Simulation summary

## Rb4KH5 (R-3m), Ba substituting for Rb (site 2 of 2), 1 in 12
AM05 results
theoretical maximum gap around the Fermi energy: 2.496 eV
theoretical E_gap (HOMO-LUMO): 0.000 eV

## Ti₂Ir₃Sn₂ (R3m), (112̄0) surface, 11.0 Å thick film
DFT-r2SCAN results
average DOS within approximately ±0.2 eV of the Fermi level: 0.354 states/eV per atom

## MgLa₂MnC (P4/mmm), Ge_{C} center, site fraction 1/6
DFT-r2SCAN results
lattice parameter along the a axis: 5.565 Å
c-axis lattice parameter: 4.039 Å
⟨d_NN⟩ (dopant site, 2-fold coordination): 2.346 Å
atomic volume change ΔΩ/Ω_0: 5.851 %

## TiPd₇ (I4/mmm), (100) surface, 9.7 Å thick film
vdW-DF3-opt2 results
remark: doubtful: it includes the strain energy of another functional's geometry
γ_surf: 2.04 J m⁻²

## Sc₄Co₆InGa (P3̄m1)
rev-vdW-DF2 results
remark: doubtful: it includes the strain energy of another functional's geometry
ΔH_mix relative to Sc₂Co₃Ga (P63/mmc) and Sc₂Co₃In (P63/mmc): 6.409 meV/atom

## Ni2InGa2 (P-3m1), (10-10) surface, 11.0 Å film
DFT (LDA) results
remark: doubtful: it includes the strain energy of another functional's geometry
γ_surf: 1.71 J m⁻²

## LaZn₂GaGe (Imm2), (010) surface, 8.6 Å thick film
DFT-HSE06 results
electron work function: 3.95 eV

## SrPdIn (P-62m), (10-10) surface, 19.6 Å film
DFT-r2SCAN results
γ_surf: 0.79 J m⁻²

## LiTaO₂ (P6₃/mmc), (112̄0) surface, 7.2 Å thick film
DFT-r2SCAN results
electron affinity χ: 2.85 eV

## Zn₃Cd₅SeTe₇ (Pmm2)
DFT-r2SCAN results
average volume per atom: 31.8 A^3/atom

## tavorite FeSO₄F (C2/c), Cl_{O} center (site 1 of 2), site fraction 1/16
DFT-r2SCAN results
remark: not the ground state
theoretical maximum gap around the Fermi energy: 1.435 eV
theoretical E_gap (HOMO-LUMO): 0.000 eV

## CaMgSb₂, (100)-oriented slab, approximately 9 Å in thickness, {100}-oriented in the parent tetragonal frame, zinc in place of the outermost magnesium
HISS results
theoretical VBM–CBM gap: 0.68 eV

## Ge₆Si₅C₃ (Cm)
GFN1-xTB (tight binding) results
average DOS within approximately ±0.4 eV of the Fermi level: 0.070 states/eV per atom

## ZrIr₃B₄ (P6₃/m), C_{B} center (6-fold site), site fraction 1/16
DFT-PBEsol results
substitutional energy: 2.49 eV

## W₃MoSSe₇ (Cm), Mo_{W}× center (next to 6 Se), supercell of 24 atoms
HSE06+D3(BJ) results
theoretical maximum gap around the Fermi energy: 1.399 eV
theoretical E_gap (HOMO-LUMO): 1.399 eV

## Rh₂CoAl₄ (P4/mmm)
PBEsol+DMFT results
maximum PM-phase persistent d-shell moment: 0.264 μ_B
maximum short-time (τ = 0) d-shell moment: 1.381 μ_B

## Ru20CuRh11Pt8 (P3m1)
HISS results
average DOS within approximately ±0.4 eV of the Fermi level: 0.854 states/eV per atom

## InSnBi (F4̄3m)
DFT-HSE06 results
remark: doubtful: it includes the strain energy of another functional's geometry
enthalpy of formation: 0.14 eV per atom

## GeAs₂Te₄ (R3̄m), Re_{Ge} center, site fraction 1/4
OFR2 results
remark: doubtful: the moment doesn't fit the electron count, so bands are partly filled on this k-mesh
total magnetic moment per cell: 1.289 μ_B
highest spin magnetic moment among all atomic sites: 0.954 μ_B

## Ti3MnRh2 (P4/mmm), neutral Ti vacancy (8-fold site), 24-atom cell
HSE12s results
average DOS within approximately ±0.4 eV of the Fermi level: 0.295 states/eV per atom

## NdBr3 (Cmcm), sheet, 2 layers
HSE03 results
magnetic moment per atom: 0.75 μB per atom

## Na4MoN2SO (P1)
DFT-r2SCAN results
remark: doubtful: the cell and its end members may not have kept one structure
ΔH_mix relative to Na₄MoN₂O₂ (P1̄) and Na₄MoN₂S₂ (P1̄): 7.793 meV/atom

## NaMg₂InSe₄ (I4̄2m), (100) surface, 12.5 Å thick film
DFT-r2SCAN results
E_vac − E_VBM: 5.73 eV

## Ag₇In₆ (R3̄m)
MACE-MPA-0 (machine-learned potential) results
remark: without LO-TO splitting
highest phonon wavenumber at q = 0 (without LO–TO splitting): 166 1/cm